Q: What does r2SCAN+rVV10 give for a Ta-for-Ti substitution in tetragonal strontium titanate (1 in 8) (remark: doubtful: it includes the strain energy of another functional's geometry)?
A: The substitutional energy is 0.73 eV.

Task: estimate the revPBE result for Sn substituting for P in chalcopyrite ZnGeP2 in I-42d (1 in 16) (remark: doubtful: it includes the strain energy of another functional's geometry).
Answer: substitutional energy 1.60 eV